First-principles data

According to r²SCAN+U, Cr2SbO6 (space group P2_1) has a total magnetic moment per atom of 0.56 μB per atom.

At the GGA-PBE level, YOs2IrB2 (space group Cmmm) shows a total magnetic moment per atom of 0.00 μB per atom.

According to GGA-PBE, La2CuSbS5 (space group Ima2) has a total magnetic moment per atom of 0.00 μB per atom.

At the r²SCAN level, Ho6Bi2ON (space group Fm-3m) (remark: 4f moments left out) shows a total magnetic moment per atom of 0.00 μB per atom.